HISS predicts that a Ga dangling bond back-bonded to three N atoms near the SiO$_{2}$/GaN(1$\bar{1}$00) interface (0.6 Å into the GaN from interface 1) (remark: one site in one model; shallow levels aren't counted) has a stable defect charge at E$_{F}$ − E$_{V}$ = 0, with E$_{V}$ that of GaN of 1 e and a stable defect charge state at E$_{F}$ = E$_{C}$ of GaN of 0.00 e.
r2SCAN gives an N dangling bond (backed by two Si) near the interface of Si3N4 on the polar faces of GaN (3.4 Å into the amorphous Si3N4 from interface 2, the N face, (000-1), of GaN against Si3N4) (remark: one site in one model; shallow levels aren't counted) a stable defect charge at E$_{F}$ − E$_{V}$ = 0, with E$_{V}$ that of GaN of 0.00 e and a stable defect charge state at E$_{F}$ = E$_{C}$ of GaN of -1 e.
r2SCAN predicts that an N dangling bond (backed by three Ga) with added F near the interface of Al2O3 on GaN(0001) (1.3 Å into the GaN from interface 2, the N face, (000-1), of GaN against Al2O3) (remark: one site in one model; shallow levels aren't counted; a lower structure may be missing; the passivant doesn't stay bonded at the defect; the defect moves or rebonds away from this site) has a stable defect charge at E$_{F}$ − E$_{V}$ = 0, with E$_{V}$ that of GaN of 0.00 e and a stable defect charge state at E$_{F}$ = E$_{C}$ of GaN of -2 e.
HSE06 gives an N dangling bond (backed by three Ga) near the interface of Al$_{2}$SiO$_{5}$ on GaN(0001) (1.3 Å into the GaN from interface 2, the N face, (000-1), of GaN against Al2SiO5) (remark: one site in one model; shallow levels aren't counted) a stable defect charge at E$_{F}$ − E$_{V}$ = 0, with E$_{V}$ that of GaN of 0.00 e and a stable defect charge state at E$_{F}$ = E$_{C}$ of GaN of -1 e.
HISS gives an H interstitial near where pseudomorphic Al$_{0.25}$Ga$_{0.75}$N meets the (0001) face of GaN (2.7 Å into the GaN from interface 1, the Ga face, (0001), of GaN against Al0.25Ga0.75N, bonded to 1 N at charge +1, bonded to 3 Ga at charge -1) (remark: one site in one model; shallow levels aren't counted; its depth differs with its charge) a stable defect charge at E$_{F}$ − E$_{V}$ = 0, with E$_{V}$ that of GaN of 1 e and a stable defect charge state at E$_{F}$ = E$_{C}$ of GaN of -1 e.